compound; symmetry; system; method; calculated Eg [eV]
GaAlAs2; P-4m2; lattice parameters set to GaAlP2 values; HSE06@PBE; 1.92